Q: What does r²SCAN give for CuMg9O10 (C2/m)?
A: The largest atomic moment is 0.68 μB, the magnetisation is 0.00 T and the lead of parallel spins over the best other order is -2 meV per magnetic atom.

Task: estimate the r2SCAN+rVV10 result for rhombohedral Al5 Cr2 O12 Tl1 (R-3).
Answer: largest atomic moment 2.13 μB, magnetisation 0.00 T and lead of parallel spins over the best other order -7 meV per magnetic atom